First-principles data

gas-phase electron-impact dissociative ionization e + NH2Br → NH2⁺ + Br + 2e / CCSD(T)//ωB97X-D3(BJ) (remark: not checked against measurements) / E_th (thermochemical, 0 K): 13.23 eV
the gas-phase dissociative electron attachment e⁻ + GeF4(NCMe) → GeF3(NCMe) + F⁻, NCMe: acetonitrile / ωB97M-V//ωB97X-D3(BJ) (remark: not checked against measurements) / E_th (thermochemical, 0 K): 1.84 eV
gas-phase dissociative electron attachment e⁻ + SiH2(NHMe2) → SiH(NHMe2) + H⁻ / r2SCAN-D4//ωB97X-D3(BJ) (remark: not checked against measurements) / E_th (thermochemical, 0 K): 2.51 eV
gas-phase ion-pair formation e⁻ + InMe2(OH) → InMe(OH)⁺ + CH3⁻ + e⁻ / CCSD(T)//ωB97X-D3(BJ) (remark: not checked against measurements) / E_th (thermochemical, 0 K): 9.28 eV
gas-phase electron-impact dissociative ionization e + GeF2I2 → GeFI2⁺ + F + 2e / ωB97M-V//ωB97X-D3(BJ) (remark: not checked against measurements) / E_th (thermochemical, 0 K): 13.03 eV
gas-phase DEA channel SbBr2(NH2) + e⁻ → SbBr2 + NH2⁻ / PBE0-D3(BJ)//ωB97X-D3(BJ) (remark: not checked against measurements) / E_th (thermochemical, 0 K): 2.16 eV
gas-phase dissociative electron attachment e⁻ + TeMe(CF3) → Te(CF3)⁻ + CH3 / CCSD(T)//ωB97X-D3(BJ) (remark: not checked against measurements) / E_th (thermochemical, 0 K): -0.32 eV
the gas-phase dissociative ionization e⁻ + GeMe3(NHtBu) → GeMe3⁺ + NHtBu + 2 e⁻ / PBE0-D3(BJ)//ωB97X-D3(BJ) (remark: not checked against measurements) / E_th (thermochemical, 0 K): 9.63 eV